Within r²SCAN+rVV10, Be2As2O7 (space group No. 147) is found to have a formation energy of -1.8 eV per atom.

Within r²SCAN, TiRbCl3 (space group No. 194) is found to have a largest atomic moment of 1.36 μB and a magnetisation of 0.00 T.